Simulation summary

LAK with a full core hole on r2SCAN geometries gives an O atom (neighbours In at 2.00 Å (which has 4 O), In at 2.13 Å (6 O), In at 2.14 Å (6 O); 2.74 Å from the defect) at an O vacancy (charge +2; the missing O was bonded to 4 In; nearest metals In at 2.3 Å, In at 2.5 Å, In at 2.5 Å, In at 2.7 Å and In at 3.7 Å) in amorphous In2O3 (1 eV broadening, energy scale calibrated to ZnO's measured peak) (remark: such values missed their lab check; a learned potential made the glass) a location of the 5th of 5 maxima in the O K-edge absorption cross-section of 546.8 eV. r2SCAN with half a core hole gives an O atom (neighbours Ga at 1.93 Å (which has 4 O), In at 2.11 Å (5 O), In at 2.13 Å (5 O), In at 2.24 Å (6 O)) in amorphous phase of In-Ga-Zn-O with 4:1:1 cation stoichiometry (pristine, quenched model 5, 1 eV broadening, energies calibrated against the measured ZnO peak) (remark: such values missed their lab check; a learned potential made the glass) a location of the 5th of 5 maxima in the O K-edge absorption cross-section of 546.6 eV. LAK with a full core hole on r2SCAN geometries gives an O atom (neighbours Ga at 1.86 Å (which has 5 O), Ga at 1.86 Å (3 O); 3.15 Å from the defect) at an O vacancy (charge 0; the missing O was bonded to 3 Ga; nearest metals Ga at 1.5 Å, Ga at 1.7 Å, Ga at 2.5 Å, Ga at 3.3 Å and Ga at 3.5 Å) in amorphous In-Ga-Zn oxide (In:Ga:Zn = 1:4:1) (1 eV broadening, energy scale calibrated to ZnO's measured peak) (remark: such values missed their lab check; a learned potential made the glass) a location of the 5th of 5 maxima in the O K-edge absorption cross-section of 544.9 eV.